Calculated properties

| Compound | Space group | Case | Functional | Remark | Result |
|---|---|---|---|---|---|
| MoO2(acac)2 adsorbed on Mo(110) precovered with 11.4 Si per nm² | - | 1.75 nm² cell, acac: acetylacetonate | optB88-vdW//rev-vdW-DF2 | the same calculation in rev-vdW-DF2 missed its lab check on clean surfaces; an adsorbed state may be short-lived; it binds differently on the clean surface | coverage-induced change in adsorption energy from the clean surface (positive if weaker) 2.60 eV |
| reaction of H<sub>2</sub>O with SiF(OH)<sub>3</sub> in water to give HF and Si(OH)<sub>4</sub> | - | undissociated molecules at 1 mol/L in pure water, no explicit solvent | ωB97M-V/SMD//B3LYP-D4 | checked against only a few measurements; the continuum hydrates HF too weakly | G(products) − G(reactants) at 25 °C 34.2 kJ mol⁻¹; reaction electronic energy 40.0 kJ mol⁻¹ |
| hydroxylated (-111) surface of monoclinic ZrO<sub>2</sub> with 4.5 bridging OH groups per nm² | - | N atom (in C4H13N2OZr; bonded to 2 C and Zr) of the adsorbed product of the step O-Zr(NMe2)3* + H2O → O-Zr(NMe2)2(OH)* + HNMe2 (earlier: Zr(NMe2)4 binds at O-H and loses NMe2 as HNMe2), coverage 0.75 per nm² | r2SCAN ΔSCF on r2SCAN+rVV10 geometries | its lab check passed, but had no case like this; the product may have lower forms | BE(N 1s) relative to E<sub>vac</sub> of the surface prior to adsorption (single-line experimental calibration) 402.37 eV |
| wurtzite ZnO | P6<sub>3</sub>mc | Cu atom occupying a Zn lattice site, charge +1, spin 1, about C1 symmetry | DD-PBE0 on HSE06 geometries | - | summed spin population Σρ(Cu) 0.99 electrons; summed spin population Σρ(O) 0.96 electrons; summed spin population Σρ(Zn) 0.04 electrons |
| clean Si<sub>0.5</sub>Ge<sub>0.5</sub>(001)-(2×1) surface, pseudomorphically strained to Si (−2.0% strain) | - | reaction SiH3CH3(g) → SiH2CH3* + H* (dissociative adsorption; SiH2CH3 goes to the Si atom and H to the Ge atom) at the two atoms of one dimer (bare Si and bare Ge), 2.36 nm² cell | r2SCAN+rVV10 | one random arrangement of the alloy | difference in zero-point energy between the transition state and the adsorbed state -0.03 eV; zero-point correction to E<sub>TS</sub>, with the separated reactants as the zero of energy -0.02 eV; zero-point vibrational energy (ZPVE) correction to the adsorption energy of the reactant before it reacts 0.02 eV; zero-point energy correction to the reaction energy from the separated reactants to the product 0.03 eV |
| an isolated pair of neutral Cl and Pb atoms | - | lowest electronic state found, classical scattering by the repulsive part of the potential, by centre-of-mass energy | scalar-relativistic CCSD(T) | not checked against measurements; less sure, as one determinant describes the pair poorly | σ<sub>MT</sub>(E = 3000 eV) 0.779 Å² |
| WCl* + H* → W* + HCl* step on the Si-terminated (112) facet of tetragonal WSi<sub>2</sub> | - | - | rev-vdW-DF2 | this method puts whole depositions too far uphill | Δ<sub>r</sub>E for separately adsorbed species 2.80 eV |
| a-Ga-Zn-O (cation ratio Ga:Zn = 2:1) | - | O atom (neighbours Ga at 1.84 Å (which has 4 O), Ga at 1.89 Å (3 O), Ga at 2.06 Å (5 O); 2.91 Å from the defect) at an O vacancy (charge +1; the missing O was bonded to 2 Ga and 1 Zn; nearest metals Zn at 1.6 Å, Ga at 1.7 Å, Ga at 2.7 Å, Ga at 3.2 Å and Ga at 3.5 Å) | LAK on r2SCAN geometries | a learned potential made the glass; this form is never the stable one in HSE06 | l = 0 component of the spin population in the atom's PAW augmentation sphere 0.004 electrons; n<sub>p</sub>↑ − n<sub>p</sub>↓ within the atomic PAW sphere 0.088 electrons |